{"formula": "InAlSe₃", "sg": "R3̄c, #167", "case": "6 GPa", "xc": "PBE", "remark": "doubtful: the gap is so narrow that the bands may be crossed or inverted", "theoretical band gap Eg [eV]": 0.08}
{"formula": "ordered TiS₀.₇₅Se₁.₂₅", "sg": "P3m1, #156", "xc": "rev-vdW-DF2", "theoretical band gap Eg [eV]": 0.00}